## ordered InGa0.5Al0.5O3 (space group Cm)
PBEsol results
volume: 11.6 Å^3/atom

## bismuth manganese cobalt oxide BiMn2CoO6 (space group Cmc21)
PBE+U results
largest local magnetic moment (spin contribution): 3.820 μ_B